Cd2ZnCl6 (C2/m) was studied in PET-OMat-S+D3(BJ) (machine-learned potential), where its shear modulus (Hill average) equals 10.07 GPa, its Young's modulus (Hill average) equals 26.13 GPa and its Poisson's ratio (Hill average) equals 0.297.

Within MACE-MPA-0 (machine-learned potential), CuSnAs2 (I-42d) is found to have a shear modulus (Hill average) of 20.22 GPa, a Young's modulus (Hill average) of 54.55 GPa, an elastic constant C11 of 77.18 GPa, an elastic constant C12 of 51.04 GPa, an elastic constant C13 of 51.42 GPa and an elastic constant C33 of 78.58 GPa.

Within PET-OMAD-S (machine-learned potential), PtPdSi (P-62m) is found to have a shear modulus (Hill average) of 55.94 GPa, a Young's modulus (Hill average) of 154.1 GPa, an elastic constant C11 of 292.9 GPa, an elastic constant C12 of 201.6 GPa, an elastic constant C13 of 175.4 GPa and an elastic constant C33 of 225.1 GPa.

InGaAl2S6 (R3) was studied in PET-OMat-S (machine-learned potential), where its shear modulus (Hill average) equals 36.46 GPa, its Young's modulus (Hill average) equals 95.59 GPa, its highest zone-centre vibration of the computed cell equals 359.5 cm⁻¹, its energy of mixing from GaAlS3 and InAlS3 in the R3c structure equals 4.213 meV/atom, its Poisson's ratio (Hill average) equals 0.311 and its longitudinal speed of sound in a polycrystal equals 5.944 km/s.

HfTiSiGe (Pm) was studied in MACE-MPA-0 (machine-learned potential), where its shear modulus (Hill average) equals 85.18 GPa and its Young's modulus (Hill average) equals 213.0 GPa.

Within PET-MAD-S 1.6 (machine-learned potential), Sn4Ge8SeS3Te8 (P3m1) is found to have a shear modulus (Hill average) of 20.16 GPa, a Young's modulus (Hill average) of 48.96 GPa, an elastic constant C11 of 76.00 GPa, an elastic constant C12 of 17.94 GPa, an elastic constant C13 of 20.59 GPa and an elastic constant C33 of 25.00 GPa.

Hg2ZnTe3 (Imm2) was studied in Stillinger-Weber (force field), where its shear modulus (Hill average) equals 15.86 GPa, its Young's modulus (Hill average) equals 42.61 GPa, its Poisson's ratio (Hill average) equals 0.343, its longitudinal speed of sound in a polycrystal equals 2.999 km/s, its transverse speed of sound in a polycrystal equals 1.465 km/s and its elastic Debye temperature equals 154.6 K.

HfZrN2 (C2/m) was studied in PET-OMAD-S (machine-learned potential), where its shear modulus (Hill average) equals 142.4 GPa, its Young's modulus (Hill average) equals 359.9 GPa, its Poisson's ratio (Hill average) equals 0.263, its longitudinal speed of sound in a polycrystal equals 6.443 km/s, its transverse speed of sound in a polycrystal equals 3.652 km/s and its elastic Debye temperature equals 534.5 K.